Simulation summary

Q: What does DD-r²SCANH with spin-orbit coupling give for LuInSe2 (R-3m)?
A: The theoretical energy gap is 1.12 eV.